Simulation summary

compound; system; method; remark; result
Ir (111) on top of Li2SiO3 (100); -; r2SCAN+rVV10; this method failed a lab check: a work of adhesion's change between two substrates; "work of separation 0.57 J/m²; work of adhesion (at most twice the metal's surface energy) 0.57 J/m²; contact angle 144 degrees"
a-SiO2/largely crystalline HfO2 with a layer of (Al,Ga)O_x, Al:Ga = 50:50; -; r2SCAN with HSE06's opening; a learned potential made the glass; calculated slab gap 4.886 eV
Ni (111) on top of Bi2O3 (010); -; r2SCAN+rVV10 with HSE06 band edges; the interface didn't stay intact; electron barrier 1.08 eV
Zr5Si3 on Si (110), with segregated Al; -; r²SCAN; -; interface energy 0.75 J/m²
Hg0.4375Mg0.5625S0.5Se0.5/CdS on InP(001); -; HSE06 with spin–orbit coupling; -; "electron barrier from the first layer into the second 0.021 eV; hole barrier from the first layer into the second 0.243 eV; calculated first layer's gap 1.828 eV; calculated second layer's gap 2.092 eV"
CuAu (101) on top of rutile-structured TiO2 (101); -; r2SCAN+rVV10 with HSE06 band edges; -; electron barrier 0.51 eV
tetragonal TiSb2 (110)/tetragonal BaCu2O2 (100); -; r2SCAN+rVV10; -; "shortest distance across 1.94 Å; interface dipole 2.23 eV"
a-TaO1.52N0.65/GaN; -; r2SCAN with hybrid band edges; a learned potential made the glass; hole barrier 0.114 eV
TiN (001) on top of La2SiO5 (−101); -; r2SCAN+rVV10; this method failed a lab check: a work of adhesion's change between two substrates; "work of separation 1.09 J/m²; work of adhesion (at most twice the metal's surface energy) 1.09 J/m²; contact angle 113 degrees"
In0.125Al0.875As0.0625P0.9375/AlxGa1−xAs (x = 0.8125) interface, pseudomorphic on AlAs0.5P0.5(001); -; HSE06 with spin–orbit coupling; -; "electron barrier from the first layer into the second 0.267 eV; hole barrier from the first layer into the second -0.551 eV; calculated first layer's gap 2.112 eV; calculated second layer's gap 1.828 eV"
I41/amd Zr9S2(001) on R-3c Al2O3(01-12); -; r2SCAN+rVV10; -; "shortest distance across 2.17 Å; interface dipole 0.28 eV"
tetragonal NiF2 (100)/zircon-type HfSiO4 (110); -; r2SCAN+rVV10; -; "work of separation 2.00 J/m²; shortest distance across 2.01 Å; interface dipole -0.23 eV"
Os (0001) on top of Ta-terminated Ta2B (001); -; r2SCAN+rVV10; -; "work of separation 6.02 J/m²; work of adhesion (at most twice the metal's surface energy) 6.02 J/m²; contact angle 49 degrees; spacing 2.28 Å"
film of FeTi on a-Al2O3; -; r2SCAN with HSE06 band edges; "a learned potential made the glass; doubtful"; hole barrier 4.829 eV
film of cubic FeCo (110) on tetragonal Si3Ge (112) [diamond structure (110)]; -; r2SCAN+rVV10 with HSE06 band edges; this method failed a lab check: a barrier's change between two metals on one substrate; "electron barrier 0.30 eV; hole barrier 0.52 eV"
InxAl1−xSb (x = 0.1875)/GaSb interface, pseudomorphic on InAs0.625Sb0.375(001); -; HSE06 with spin–orbit coupling; -; "electron barrier from the first layer into the second -0.711 eV; hole barrier from the first layer into the second -0.470 eV; calculated first layer's gap 1.449 eV; calculated second layer's gap 0.268 eV"
YC2 on GaN(0001); -; r2SCAN with HSE06 band edges; this method failed its lab check; "electron barrier 0.42 eV; hole barrier 2.74 eV"
LaAlO3/LaGaO3 interface, pseudomorphic on LaAlO3(001); -; a dielectric-dependent hybrid with spin–orbit coupling; this method failed a lab check: barrier for electrons; electron barrier from the first layer into the second -0.193 eV
cubic ZrRh3 (110)/monoclinic Cu2SnS3 (010); -; r2SCAN+rVV10; -; "shortest distance across 2.24 Å; interface dipole -0.51 eV"
YS on Si (100); -; r2SCAN with HSE06 band edges; this method failed its lab check; "electron barrier 0.75 eV; hole barrier 0.36 eV"
a-Zn0.9Y0.1O0.64N0.27/GaN; -; r²SCAN; a learned potential made the glass; "insulator density 5.205 g/cm³; insulator's optical permittivity 5.051"
Al-doped TiSi(111)/Si(001) interface (Al on Si site); 1.12×10¹⁴ atoms/cm²; HSE; "an idealized interface; the same calculation in r2SCAN failed its lab check"; "electron barrier 0.56 eV; hole barrier 0.59 eV"
film of Ni3Ir on a-HfSiO4; -; r2SCAN with HSE06 band edges; "a learned potential made the glass; doubtful"; hole barrier 4.178 eV
P6222 NbGe2(10-10) on Fm-3m PrH2(110); -; r2SCAN+rVV10; -; "work of separation 2.09 J/m²; shortest distance across 1.73 Å; contact potential 2.74 eV"